Simulation summary

Formula	Space group	Theory	Remark	Formation energy referenced to the Pnma phases of BiSeI and BiSeBr [meV atom⁻¹]
Bi4Se4I3Br	Pm	PET-OMAD-S (machine-learned potential)	doubtful: the cell and its end members may not have kept one structure	1.978